Computed values

| Crystal | Space group | System | Method | Remark | Result |
|---|---|---|---|---|---|
| MgZnSe2 | P-4m2 | Au on Zn's site, an ordered alloy | r²SCAN+rVV10 with HSE06 band edges | spin-orbit coupling matters here, and is left out; less sure for a partly filled d or f shell; the host's gap may be too narrow; this method missed its lab check | (+/0) CTL above the VBM 0.43 eV; (+/0) CTL below the CBM 2.51 eV; (0/-) CTL above the VBM 1.12 eV; (0/-) CTL below the CBM 1.82 eV |
| W_Hf + V_S complex in suspended monolayer 1T-HfS2 | - | - | rev-vdW-DF2 | such values missed their lab check | (2+/+) CTL above the VBM 0.30 eV; (2+/+) CTL below the CBM 0.93 eV; charge-state transition energy E(+2/+1) on the absolute vacuum scale -6.22 eV; (+/0) CTL above the VBM 0.85 eV; (+/0) CTL below the CBM 0.37 eV; charge-state transition energy E(+1/0) on the absolute vacuum scale -5.67 eV |
| zinc-blende ZnS | - | tin substitutional on zinc | HSE06 hybrid DFT | the host's gap may be too narrow | (2+/+) CTL above the VBM 1.61 eV; (2+/+) CTL below the CBM 1.77 eV; (+/0) CTL above the VBM 1.85 eV; (+/0) CTL below the CBM 1.53 eV |
| α-quartz SiO2 | P3221 | P on O's site | r²SCAN with HSE06 band edges | an unsure finite-size correction; the carriers may be the host's own; a charge may not be stable; the host's gap may be too narrow; this method missed its lab check | (4+/3+) CTL above the VBM 0.76 eV; (4+/3+) CTL below the CBM 7.03 eV |